At the DFT-r2SCAN level, tetragonal zinc iron oxide ZnFeO2 (P4/mmm) shows a total magnetic moment per atom of 1.0 μB/atom.